Simulation summary

AlMe2Cl adsorbate on pristine Cu(111), molecular adsorption, coverage 1.14 nm⁻²
functional: vdW-DF2
shortest bond from adsorbate Cl to surface Cu: 2.67 Å